HSE06 hybrid DFT run on monoclinic In2Sn2BiSb (No. 6) finished: calculated VBM–CBM gap = 0.00 eV
DFT-LDA run on orthorhombic ordered AlAs0.5Sb0.5 (No. 26), (010) facet, 21.7 Å film finished: γ_surf = 0.66 J/m2
DFT (PBEsol) run on ordered MoSe1.6Te0.4, scandium-for-molybdenum substitution (site 4 of 5) in a sheet, 10% Sc finished: thickness between the outermost atoms = 3.834 Å, mean distance between the dopant and its 6 nearest neighbours = 2.620 Å, per-atom area change ΔA/A0 = 2.730 %
PBEsol+SOC run on trigonal Mg3Nb6O11 (No. 164), tungsten-for-magnesium substitution (6-fold site), 1 in 6 finished: total spin moment per cell = 2.074 Bohr magnetons, largest local spin magnetic moment μ_spin = 1.125 Bohr magnetons, maximum absolute local orbital moment = 0.128 Bohr magnetons
optB86b-vdW run on hexagonal RuBr3 (No. 193), neutral copper interstitial, 24-atom cell, Ru-rich (remark: doubtful: it includes the strain energy of another functional's geometry) finished: ΔEf = 0.30 eV
HSE12 run on In2Te5(II), two-dimensional structure, 3 layers finished: calculated lowest direct bandgap = 1.681 eV
PET-OMat-S (machine-learned potential) run on monoclinic Ag5CuAl4 (No. 6), magnesium-for-silver substitution (site 4 of 5), 1 in 20 finished: ΔE_sub = 0.01 eV
WC run on orthorhombic NbMoPt4 (No. 47), (110) facet, 4.5 Å film finished: D(E) averaged from about 0.2 eV below to about 0.2 eV above EF = 0.725 states/eV per atom
r²SCAN+rVV10 run on Ni2Si (P-62m), (10-10) surface, 16.6 Å film finished: D(E) averaged from about 0.2 eV below to about 0.2 eV above EF = 0.445 states/eV per atom
DFT (PBEsol) run on Hf3ZrIr4Sb4 (P-42m) finished: K0 = 154 GPa
OFR2 run on monoclinic Nb3Rh7 (No. 12), (100) facet, 20.6 Å film finished: vacuum work function = 4.00 eV
PET-OMat-S (machine-learned potential) run on Mg2ScZrAu2Ag2 (P-4m2), Ta substituting for Zr, 1 in 4 finished: ΔE_sub = 1.55 eV